DFT results

Formula & Case & Theory & Remark & Result \\
\hline
3-atom Bi cluster on bare C54-TiSi$_2$(001) & lowest-energy configuration found, surface reaction allowed & DFT-PBEsol & the same calculation in r2SCAN+rVV10 missed its lab check; it reacts with the surface, and a lower structure may well be missing; the thin slab distorts; the surface is metastable, as it has a lower form & binding energy per atom relative to isolated adatoms (positive = bound) -0.22 eV; binding energy per atom relative to free atoms (positive = bound) 3.72 eV \\
Rh(111)-supported Re6 cluster & lowest-energy geometry found, no chemical reaction with the support & DFT-PBEsol & the same calculation in r2SCAN+rVV10 missed its lab check & binding energy per atom relative to isolated adatoms (positive = bound) 1.24 eV; energy to remove one atom from the cluster as an isolated adatom 1.68 eV; energy per metal atom referenced to the bulk phase of the metal 1.45 eV; binding energy per atom relative to free atoms (positive = bound) 7.33 eV; dissociation energy into adsorbed 4-atom and 2-atom clusters 2.52 eV; dissociation energy into adsorbed 3-atom and 3-atom clusters 2.16 eV \\
Fe_5/NiAl(110) (clean surface) & lowest-energy geometry found, no chemical reaction with the support & r2SCAN+rVV10 & this method missed its lab check & binding energy per atom relative to isolated adatoms (positive = bound) 0.30 eV; energy to remove one atom from the cluster as an isolated adatom 0.57 eV; energy per metal atom referenced to the bulk phase of the metal 1.04 eV; binding energy per atom relative to free atoms (positive = bound) 3.85 eV; dissociation energy into adsorbed 3-atom and 2-atom clusters 0.84 eV \\
Mo(110)-supported Re6 cluster & lowest-energy geometry found, no chemical reaction with the support & r2SCAN+rVV10 & this method missed its lab check & binding energy per atom relative to isolated adatoms (positive = bound) 0.45 eV; energy to remove one atom from the cluster as an isolated adatom 0.83 eV; energy per metal atom referenced to the bulk phase of the metal 1.01 eV; binding energy per atom relative to free atoms (positive = bound) 6.95 eV; dissociation energy into adsorbed 4-atom and 2-atom clusters 1.18 eV; dissociation energy into adsorbed 3-atom and 3-atom clusters 1.46 eV \\
Pt(111)-supported Sn4 cluster & lowest-energy geometry found, no chemical reaction with the support & r2SCAN+rVV10 & this method missed its lab check; the program warned about an electronic state & binding energy per atom relative to isolated adatoms (positive = bound) -0.25 eV; energy to remove one atom from the cluster as an isolated adatom -0.44 eV; binding energy per atom relative to free atoms (positive = bound) 5.19 eV; dissociation energy into adsorbed 2-atom and 2-atom clusters -0.55 eV \\
Mn_4 cluster on the bare buckled-dimer Si(100) surface in its p(2×2) cell & lowest-energy geometry found, no chemical reaction with the support & HSE06+D3(BJ)//r2SCAN+rVV10 & the same calculation in r2SCAN+rVV10 missed its lab check; the intact adatom is only metastable; its magnetic state differs between methods; the flat form isn't level & binding energy per atom relative to isolated adatoms (positive = bound) 0.47 eV \\
a 6-atom Nb cluster on monolayer 1T-HfS2 & lowest form found, unreacted with the surface & r2SCAN+rVV10 & this method missed its lab check; rests on an intact structure that is metastable against reacting with the surface & binding energy per atom relative to isolated adatoms (positive = bound) 0.45 eV; energy to remove one atom from the cluster as an isolated adatom 0.91 eV; energy per metal atom referenced to the bulk phase of the metal 1.85 eV; binding energy per atom relative to free atoms (positive = bound) 4.91 eV; dissociation energy into adsorbed 4-atom and 2-atom clusters 1.44 eV \\
Al(111)-supported Mg3 cluster & lowest-energy geometry found, no chemical reaction with the support & DFT-PBEsol & the same calculation in r2SCAN+rVV10 missed its lab check; a much lower form may have been missed; the program warned about an electronic state & binding energy per atom relative to isolated adatoms (positive = bound) 0.23 eV; energy to remove one atom from the cluster as an isolated adatom 0.42 eV; energy per metal atom referenced to the bulk phase of the metal 0.29 eV; binding energy per atom relative to free atoms (positive = bound) 1.43 eV \\
4-atom Ta cluster on the β-Si$_3$N$_4$(10$\bar{1}$0) surface with NH$_2$ and NH groups at 4.5 and 4.5 per nm², respectively & lowest-energy geometry found, no chemical reaction with the support & HSE06+D3(BJ)//r2SCAN+rVV10 & the same calculation in r2SCAN+rVV10 missed its lab check; may include a change of the surface itself; rests on an intact structure that is metastable against reacting with the surface & binding energy per atom relative to isolated adatoms (positive = bound) 2.85 eV; binding energy per atom relative to free atoms (positive = bound) 4.75 eV; dissociation energy into adsorbed 2-atom and 2-atom clusters 5.24 eV \\
SiO$_2$(101)-supported Sb_4 (α-cristobalite phase, 2.4 –OSiMe3 and 2.4 –OH per nm² of surface) & lowest-energy geometry found, no chemical reaction with the support & DFT-PBEsol & the same calculation in r2SCAN+rVV10 missed its lab check; an atom lies within the surface; may include a change of the surface itself; includes the cost of raising sunken adatoms to the surface & binding energy per atom relative to isolated adatoms (positive = bound) 2.63 eV \\
supported Mg3 cluster on the bare (10$\bar{1}$0) facet of ZnO in the wurtzite (B4) structure & lowest-energy geometry found, no chemical reaction with the support & rev-vdW-DF2 & the same calculation in r2SCAN+rVV10 missed its lab check; a larger cell may hold a lower, longer shape; rests on an intact structure that is metastable against reacting with the surface & binding energy per atom relative to isolated adatoms (positive = bound) -0.20 eV; energy to remove one atom from the cluster as an isolated adatom -0.62 eV; energy per metal atom referenced to the bulk phase of the metal -0.39 eV; binding energy per atom relative to free atoms (positive = bound) 1.76 eV \\
4-atom Rh nanocluster on a single-layer 1T-PtSe$_2$ nanosheet & lowest-energy geometry found, no chemical reaction with the support & rev-vdW-DF2 & the same calculation in r2SCAN+rVV10 missed its lab check; rests on an intact structure that is metastable against reacting with the surface & binding energy per atom relative to isolated adatoms (positive = bound) 0.56 eV \\
Ti_2 on clean tetragonal W$_2$N(001) (β-Mo$_2$N structure) & lowest-energy geometry found, no chemical reaction with the support & RPBE & the same calculation in r2SCAN+rVV10 missed its lab check; the intact adatom is only metastable; rests on an intact structure that is metastable against reacting with the surface; the surface is metastable, as it has a lower form & binding energy per atom relative to isolated adatoms (positive = bound) 0.11 eV; energy to remove one atom from the cluster as an isolated adatom 0.21 eV \\
Bi_5/GaAs(110) (clean surface) & lowest-energy geometry found, no chemical reaction with the support & DFT-PBEsol & the same calculation in r2SCAN+rVV10 missed its lab check & binding energy per atom relative to isolated adatoms (positive = bound) 0.69 eV; energy to remove one atom from the cluster as an isolated adatom 0.37 eV; binding energy per atom relative to free atoms (positive = bound) 2.82 eV; dissociation energy into adsorbed 3-atom and 2-atom clusters 1.40 eV \\
Pd_3/4H-SiC(0001) with each topmost Si atom capped by one H & lowest-energy configuration found, surface reaction allowed & DFT-PBEsol & the same calculation in r2SCAN+rVV10 missed its lab check; it reacts with the surface, and a lower structure may well be missing & binding energy per atom relative to isolated adatoms (positive = bound) 0.60 eV; energy per metal atom referenced to the bulk phase of the metal 0.80 eV; binding energy per atom relative to free atoms (positive = bound) 3.64 eV \\
Al_2/RuO$_2$(110) (clean surface) & lowest-energy geometry found, no chemical reaction with the support & r2SCAN+rVV10 & this method missed its lab check; rests on an intact structure that is metastable against reacting with the surface; the slab's magnetism may be an artefact & binding energy per atom relative to isolated adatoms (positive = bound) 0.32 eV; energy to remove one atom from the cluster as an isolated adatom 0.64 eV; energy per metal atom referenced to the bulk phase of the metal -1.53 eV; binding energy per atom relative to free atoms (positive = bound) 5.27 eV \\
cluster of 2 Pd atoms on the clean rutile TiO$_2$(110) surface & lowest-energy geometry found, no chemical reaction with the support & r2SCAN+rVV10 & this method missed its lab check; depends on the slab's thickness & binding energy per atom relative to isolated adatoms (positive = bound) 0.37 eV; energy to remove one atom from the cluster as an isolated adatom 0.73 eV; binding energy per atom relative to free atoms (positive = bound) 2.37 eV \\
Mn_5/GaN(10$\bar{1}$0) (clean surface) & lowest-energy geometry found, no chemical reaction with the support & DFT-PBEsol & the same calculation in r2SCAN+rVV10 missed its lab check; the intact adatom is only metastable & binding energy per atom relative to isolated adatoms (positive = bound) 0.65 eV; energy to remove one atom from the cluster as an isolated adatom 1.03 eV \\
Nb_6/TiC(100) (clean surface) & lowest-energy geometry found, no chemical reaction with the support & DFT-PBEsol & the same calculation in r2SCAN+rVV10 missed its lab check & binding energy per atom relative to isolated adatoms (positive = bound) 1.19 eV; energy to remove one atom from the cluster as an isolated adatom 1.87 eV; energy per metal atom referenced to the bulk phase of the metal 1.08 eV; dissociation energy into adsorbed 4-atom and 2-atom clusters 1.84 eV \\
Ni_3 cluster on the bare CoSi$_2$(111) surface, Si-Co-Si trilayer termination & lowest-energy geometry found, no chemical reaction with the support & r2SCAN+rVV10 & this method missed its lab check; the flat form isn't level & binding energy per atom relative to isolated adatoms (positive = bound) -0.60 eV; energy to remove one atom from the cluster as an isolated adatom 0.00 eV; energy per metal atom referenced to the bulk phase of the metal -0.30 eV; binding energy per atom relative to free atoms (positive = bound) 5.15 eV \\
Cu(100)-supported Mg2 cluster & lowest-energy geometry found, no chemical reaction with the support & DFT-PBEsol & the same calculation in r2SCAN+rVV10 missed its lab check & binding energy per atom relative to isolated adatoms (positive = bound) 0.05 eV; energy to remove one atom from the cluster as an isolated adatom 0.11 eV; energy per metal atom referenced to the bulk phase of the metal -0.31 eV; binding energy per atom relative to free atoms (positive = bound) 2.03 eV \\
Nb ad-cluster of 3 atoms on a freestanding MoS$_2$ sheet one layer thick, lacking one in 16 of its top S atoms & lowest-energy geometry found, no chemical reaction with the support & DFT-PBEsol & the same calculation in r2SCAN+rVV10 missed its lab check; each separated part has a vacancy of its own; rests on an intact structure that is metastable against reacting with the surface; the flat form isn't level & binding energy per atom relative to isolated adatoms (positive = bound) -0.48 eV; energy to remove one atom from the cluster as an isolated adatom -1.00 eV \\